{"compound": "KH2N (100) surface", "space_group": "P21212", "system": "9.2 Å thin film", "method": "HSE12s", "electron affinity [eV]": 1.02}
{"compound": "Na2PtI6", "space_group": "R-3", "system": "sheet, 2 layers", "method": "optB86b-vdW", "electron affinity [eV]": 5.09}
{"compound": "NiO2", "system": "S substituting for O in a sheet, 1 in 24", "method": "optB88-vdW", "remark": "doubtful", "electron affinity [eV]": 6.84}
{"compound": "alpha-OsP4", "space_group": "P21/c", "system": "(010) surface, 14.0 Å film", "method": "r²SCAN+SOC", "electron affinity [eV]": 4.95}
{"compound": "Zr3TiS4Se4", "system": "2D sheet", "method": "rev-vdW-DF2", "remark": "doubtful", "electron affinity [eV]": 5.55}
{"compound": "RbLaS2 (11-20) surface", "space_group": "R-3m", "system": "4.3 Å thin film", "method": "SCAN+rVV10", "electron affinity [eV]": 1.63}
{"compound": "Cd4HgSe2Te3 (010) surface", "space_group": "R3m", "system": "6.7 Å thin film", "method": "SG4", "electron affinity [eV]": 3.87}
{"compound": "K2CdSnS4 (001) surface", "space_group": "I-42m", "system": "16.8 Å thin film", "method": "r²SCAN", "electron affinity [eV]": 5.52}